Simulation summary

Compound & Symmetry & System & Functional & Remark & Result \\
\hline
ZrO$_2$:Ga,Sc (antipolar Pbca, Ga = 6.25% of cations, Sc = 6.25% of cations, compensating V_O = 3.12% of O sites) & - & stress-free, one quasi-random Zr28Ga2Sc2O62 cell & r2SCAN & not checked against measurements & theoretical band gap (counting any defect levels) 4.1 eV \\
MoSi$_2$ (molybdenum disilicide) & - & step running along the [1-11] direction on the (110) facet, C11b structure, unreconstructed, one layer high, from the vicinal (2 1 -1) surface with terraces 5.9 Å wide, third lowest-energy edge termination in PBEsol at midway chemical potentials, whose least coordinated atom is Mo with 5 neighbours, with 1 fewer Si atom per period than the crystal and its terraces would have & PBEsol & - & decrease in step formation energy per step period upon structural relaxation 187 meV; number of missing neighbors within 3.13 Å per step period, in excess of those of the terraces 4; period along the step edge 4.52 Å; step height 2.26 Å \\
reaction Ti(N(CH3)2)3(Cp)* → Ti(cyclo[CCHCHCHCH])(N(CH3)2)3* + H* on Si-terminated TiSi(210) (axes b < c < a) & - & - & rev-vdW-DF2 & this method puts whole depositions too far uphill & energy of reaction with all species adsorbed separately -1.15 eV \\
(Al, Mo) co-doped anatase TiO$_2$ (2 Al_Ti + 1 Mo_Ti in 16 f.u.) & - & lowest arrangement found, stress-free, space group P-4m2, the ideal anatase cell's axes a ≤ b & LDA & the same calculation in PBEsol on the r2SCAN+rVV10 structure missed its lab check & ε$_∞$ along a 6.44; clamped-ion permittivity along the b axis 6.44; electronic (ion-clamped) permittivity along c 5.99 \\
Ta single atom + V_Se(top) in free-standing InSe monolayer & - & - & RPBE on r²SCAN+rVV10 geometries & the same calculation in r2SCAN+rVV10 missed its lab check; a lower state that displaces an atom of the sheet isn't counted & binding energy at the global-minimum site with respect to the free atom, positive if bound 4.18 eV; energy at the global minimum site vs. adatom on the pristine sheet 0.12 eV \\
alpha-alumina & R-3c, No. 167 & Ta substituting for Al (Ta$_{Al}$), in its lowest form at each charge & HSE06 & not checked against measurements & relaxation volume in charge state 0 10.7 Å^3 \\
a free-standing (111) film of 5 cation layers cut from polar orthorhombic (Pca21) HfO2 & - & polar axis c, at +3% biaxial strain, with 1 × (OH⁻ added on the positive face and H⁺ added on the negative face) per 48 Å² cell & one-shot HSE06 on r²SCAN+rVV10 orbitals and geometries & not checked against measurements; sensitive to the arrangement of H & ΔIP vs. bare film (bulk VBM reference, mean of both surfaces) -0.46 eV \\
gas-phase reaction CoCp(CO)2 + Si(NH2)4 → Co(NH2)(CO)2 + Si(NH2)3(cyclo[CHCHCHCHCH]) & - & second reactant: a molecular model of an amino group; surface modeled: silicon nitride & PW6B95-D3(BJ)//ωB97X-D3(BJ) & not checked against measurements; the saddle lies below the separated products; another of the model's groups binds in the highest saddle, which may lie too low & activation enthalpy at 298 K relative to the separated reactants on the singlet surface 165.1 kJ mol⁻¹ \\